First-principles data

methylated a-SiO2 (SiOCH model) with 2.8 Si-CH3 and 1.4 OH per nm², reaction C6H15OSi* + H* → C6H16OSi at a full inhibitor layer of (tert-butyl)(dimethylamino)dimethylsilane (bound by SiMe2(tBu)(NMe2) + H* → SiC6H15* + C2H7N; 0.7 per nm²), slab cell with a surface area of 1.45 nm²
functional: optB88-vdW//r2SCAN+rVV10
remark: r2SCAN+rVV10 missed its lab check on layers' densities and losses; from a constrained structure, not a true saddle; one patch of a glass that a learned potential made; the products lie above the transition state; the saddle may be that of another motion; the slab may have a lower form
reaction barrier: 5.40 eV

Si(100)-(2×1), with one H on each dimer atom, reaction Si-H* + SnCl4 → Si-Cl* + SnHCl3, 1.18 nm² cell
functional: optB88-vdW//r2SCAN+rVV10
remark: r2SCAN+rVV10 missed its lab check on barriers
surface reaction barrier starting from the adsorbed state: 0.92 eV
apparent activation energy relative to the separated reactants: 0.41 eV